Computed values

We ran DFT-r2SCAN on Nb_In in zinc-blende indium(III) phosphide [#216] (charge +2) and found that its Nb off-site displacement Δr is 0.00 Å.
When Nb on C's site in 3C-SiC [F-43m] (charge +1, Nb relaxed off the site) is calculated with DFT-r2SCAN, the Nb off-site displacement Δr is 0.96 Å.
We ran DFT-r2SCAN on Nb on Si's site in β-Si3N4 [P63/m] (charge +1) and found that its Nb off-site displacement Δr is 0.12 Å.